Calculated properties

ZrWS4, sheet
functional: r2SCAN
electronic DOS in a window of about ±0.4 eV centered on the Fermi energy: 0.510 states/eV per atom

RbAu4In6 (#187), neutral Au on the In site (11-fold site), periodic cell with 33 atoms
functional: PBEsol
remark: doubtful
electronic DOS in a window of about ±0.4 eV centered on the Fermi energy: 0.309 states/eV per atom

Ti2RuAl3 (I-4m2), Ge substituting for Al (next to 6 Al and 6 Ti), 16.7% Ge
functional: MS2
electronic DOS in a window of about ±0.4 eV centered on the Fermi energy: 0.519 states/eV per atom

NiPd3 (#221)
functional: PBE
electronic DOS in a window of about ±0.4 eV centered on the Fermi energy: 1.504 states/eV per atom
electron spin polarization in an energy window around E_F: -43.42 %
largest on-site spin moment: 0.825 Bohr magnetons

L1₁-ordered PtCu, neutral Pt vacancy defect, periodic cell with 32 atoms
functional: PBE
electronic DOS in a window of about ±0.4 eV centered on the Fermi energy: 0.571 states/eV per atom

RuWO5 (Amm2), N substituting for O (next to 2 W), 20% N
functional: PBE
electronic DOS in a window of about ±0.4 eV centered on the Fermi energy: 0.420 states/eV per atom

Ti2CN (#141)
functional: PBE
electronic DOS in a window of about ±0.4 eV centered on the Fermi energy: 0.311 states/eV per atom

PtCuAl4 (#123)
functional: PBEsol
electronic DOS in a window of about ±0.4 eV centered on the Fermi energy: 0.347 states/eV per atom

TaW2MoN4 (#156), neutral Mo on the W site (site 1 of 2), periodic cell with 32 atoms
functional: revPBE
electronic DOS in a window of about ±0.4 eV centered on the Fermi energy: 0.359 states/eV per atom

L12 YIn3, neutral In vacancy defect, periodic cell with 32 atoms
functional: PBEsol
electronic DOS in a window of about ±0.4 eV centered on the Fermi energy: 0.428 states/eV per atom

Fe2Co3PtNi2 (#47), Fe-site Mn (next to 4 Co, 4 Ni and 4 Pt), 25% Mn substitution
functional: r2SCAN
electronic DOS in a window of about ±0.4 eV centered on the Fermi energy: 0.686 states/eV per atom
electron spin polarization in an energy window around E_F: -55.28 %
total magnetization of the cell: 26.42 Bohr magnetons
largest on-site spin moment: 3.549 Bohr magnetons

SnSi2Ge3 (P3m1), neutral Sn vacancy, 24-atom cell
functional: PBEsol
electronic DOS in a window of about ±0.4 eV centered on the Fermi energy: 0.257 states/eV per atom

V2W2S7Se (#6)
functional: r2SCAN
remark: doubtful
electronic DOS in a window of about ±0.4 eV centered on the Fermi energy: 0.442 states/eV per atom

Mo7RuN8 (P-3m1)
functional: PBE
electronic DOS in a window of about ±0.4 eV centered on the Fermi energy: 0.488 states/eV per atom

YBCO (YBa2Cu3O7)
functional: LDA
remark: doubtful
electronic DOS in a window of about ±0.4 eV centered on the Fermi energy: 0.429 states/eV per atom

1T-platinum diselenide (#164), Se-site Sb, sublattice concentration 1/18
functional: optB88-vdW
remark: doubtful
electronic DOS in a window of about ±0.4 eV centered on the Fermi energy: 0.252 states/eV per atom

C15 HfV2 (Fd-3m)
functional: LDA
remark: doubtful
electronic DOS in a window of about ±0.4 eV centered on the Fermi energy: 1.755 states/eV per atom

Nb2AsP (Cm), neutral As vacancy (site 2 of 3), 36-atom cell
functional: r2SCAN
electronic DOS in a window of about ±0.4 eV centered on the Fermi energy: 0.356 states/eV per atom

HfNbCN (#160), N-site S, sublattice concentration 1/7
functional: PBEsol
electronic DOS in a window of about ±0.4 eV centered on the Fermi energy: 0.327 states/eV per atom

Ag3Sb (#25), Ag-site Mg (site 3 of 3), 4.17% Mg substitution
functional: PBEsol
electronic DOS in a window of about ±0.4 eV centered on the Fermi energy: 0.286 states/eV per atom

B2 CoGa (Pm-3m), Cu substituting for Ga, 1 in 16
functional: PBE
electronic DOS in a window of about ±0.4 eV centered on the Fermi energy: 0.592 states/eV per atom

Sr3CrN3 (#176)
functional: MS2
electronic DOS in a window of about ±0.4 eV centered on the Fermi energy: 0.158 states/eV per atom

CSi9 (#119)
functional: PBE
electronic DOS in a window of about ±0.4 eV centered on the Fermi energy: 0.062 states/eV per atom

Pt5InP (#123), In-site Ag, sublattice concentration 1/4
functional: PBE
electronic DOS in a window of about ±0.4 eV centered on the Fermi energy: 0.326 states/eV per atom